Computed values

[r2SCAN+D3(BJ)] PtHf2Se3Te3 in Cm, No. 8: shortest Te nearest-neighbour distance = 2.695 Å, longest Te–neighbour distance in the first coordination sphere = 2.949 Å
[rVV10] Sb6S3Se2Te4 in Cm: shortest Te nearest-neighbour distance = 3.008 Å, longest Te–neighbour distance in the first coordination sphere = 3.223 Å
[r2SCAN+D3(BJ)] TeSe2 in C2, No. 5, at 8 GPa (remark: doubtful: two programs disagree under rev-vdW-DF2): shortest Te nearest-neighbour distance = 2.773 Å, longest Te–neighbour distance in the first coordination sphere = 2.773 Å
[rVV10] SbNTe in P21/c: shortest Te nearest-neighbour distance = 2.805 Å, longest Te–neighbour distance in the first coordination sphere = 2.957 Å